Calculated properties

[r2SCAN+rVV10] alpha-V2O5 (Pmmn): average self-force constant of V = 618 N/m, average self-force constant of O = 269 N/m
[r2SCAN+rVV10] CdBeTe2 (Cm): average self-force constant of Cd = 86 N/m, average self-force constant of Be = 88 N/m, average self-force constant of Te = 122 N/m
[r2SCAN] rhombohedral Mn₃CrS₆ (No. 148): average self-force constant of Mn = 132 N/m, average self-force constant of Cr = 128 N/m, average self-force constant of S = 101 N/m
[r2SCAN] hexagonal Dy₃FeGaS₇ (No. 173): average self-force constant of Dy = 116 N/m, average self-force constant of Fe = 71 N/m, average self-force constant of Ga = 201 N/m, average self-force constant of S = 124 N/m
[r2SCAN] monoclinic Y₂Cr₂C₃ (No. 12): average self-force constant of Y = 164 N/m, average self-force constant of Cr = 316 N/m, average self-force constant of C = 185 N/m
[r2SCAN] Fe5B2 (Cmmm): average self-force constant of Fe = 207 N/m, average self-force constant of B = 240 N/m
[r2SCAN+U] rhombohedral In₂AlCrO₆ (No. 146): average self-force constant of In = 276 N/m, average self-force constant of Al = 269 N/m, average self-force constant of Cr = 361 N/m, average self-force constant of O = 226 N/m
[r2SCAN] Zr2FeNiSb2 (I-42d): average self-force constant of Zr = 187 N/m, average self-force constant of Fe = 187 N/m, average self-force constant of Ni = 139 N/m, average self-force constant of Sb = 189 N/m